Calculations on a surface Zn atom (bonded to 3 O; 1.5 Å below the adsorbate-free surface's top heavy atom) beside intact adsorbed MoF6 on hydroxylated (0001) slab of wurtzite ZnO (bridging OH: 5.6 nm⁻²) (coverage = 0.92/nm2) with r²SCAN+rVV10 (remark: the slab has an unscreened polarization field; partly dissociated, with a bond stretched by over 18%; a bond of the surface opens) yield a min. Zn-O bond distance of 1.90 angstrom and a longest Zn–O bond length of 1.94 angstrom.